Formula & Symmetry & Case & Method & Remark & Isotropic ⁶⁹Ga hyperfine coupling a [MHz] & Axial ⁶⁹Ga hyperfine coupling b (A∥ = a + 2b) [MHz] \\
\hline
wurtzite GaN & P63mc & Ta on Ga's site, charge +1, spin 1/2, about Cs symmetry, nucleus: Ga with 4 N at 1.93 to 1.97 Å, 3.19 Å from the atom with the most spin & HSE06 & the isotropic part lacks core polarization & 173 & 4.57 \\
β-Ga2O3 & C2/m & Ca on Ga's site next to Cl on O's site, charge +1, spin 1/2, on the O site with 3 Ga at a mean 1.91 Å and the Ga site with 6 O at a mean 2.00 Å, about C1 symmetry, nucleus: Ga with 6 O at 1.92 to 2.07 Å, 2.07 Å from the atom with the most spin & DD-PBE0 on HSE06 geometries & the isotropic part lacks core polarization & -45.6 & -0.59 \\